Within r2SCAN, BaAgLiSe2 (Cmme) (remark: doubtful) is found to have a directionally averaged hole effective mass (harmonic mean) of 0.716 m0.

AlB2-type vanadium diboride (P6/mmm) was studied in LDA (remark: without LO-TO splitting), where its highest phonon wavenumber at q = 0 (without LO–TO splitting) equals 954 cm^-1.

V5Re6Si (Cmmm) was studied in BEEF-vdW (remark: doubtful: it includes the strain energy of another functional's geometry), where its E_f equals -0.34 eV per atom.

Within PBEsol, Ti6CSe2 (C2/m) (under biaxial strain of -3.6% in the (001) plane) is found to have a cell volume per atom of 13.9 Å^3/atom.

Pd9CuSn2 (P4/mmm) (-2% uniaxial deformation along [110]) was studied in r2SCAN, where its average lateral strain equals 0.780 %.

Ir3PtPd3Al (C2/c) was studied in r2SCAN, where its N(E) within ~0.4 eV of EF equals 0.936 states/eV per atom, its polycrystalline shear modulus in the Voigt-Reuss-Hill approximation equals 103.0 GPa, its E_VRH equals 272.8 GPa, its Hill-averaged Poisson ratio equals 0.324, its polycrystalline longitudinal elastic wave velocity vl equals 4.959 km/s and its transverse wave speed cT in a polycrystalline solid equals 2.531 km/s.

Mo3Cr2 (P4/mmm) (+2.4% uniaxial deformation along [001]) was studied in OFR2, where its calculated electronic band gap equals 0.00 eV.

arsenic monoselenide (F-43m) (at p = 4.5 GPa) was studied in HSE06+D3(BJ) (remark: doubtful: it includes the strain energy of another functional's geometry), where its ΔH relative to Cmc21 equals 659.5 meV atom⁻¹.

Zr4AlN5 (R-3m) (same cell size and shape as Zr4CrN5) was studied in r2SCAN, where its average nearest-neighbor distance ⟨dNN⟩ equals 2.220 Å and its Al-site bond length averaged over the 6 nearest neighbours equals 2.146 Å.

Within rVV10, WMo2TiSe8 (P3m1) is found to have a ρ_calc of 6.738 g/cm3, an average nearest-neighbor distance ⟨dNN⟩ of 2.576 Å, a unit-cell parameter a of 3.394 Å, a unit-cell parameter c of 26.07 Å and a Ti-site bond length averaged over the 6 nearest neighbours of 2.568 Å.

Mg4HgTe5 (R-3m) (at p = 1 GPa) was studied in TASK (remark: doubtful: so small a gap may close between the k-points), where its calculated electronic band gap equals 0.02 eV.

Within r2SCAN, Rb2Ag2HfTe4 (C2/m) (under biaxial strain of +1% in the (001) plane) is found to have an energy relative to the unstrained structure of 1.266 meV atom⁻¹ and an average in-plane normal stress (+ tensile, − compressive) of 0.641 GPa.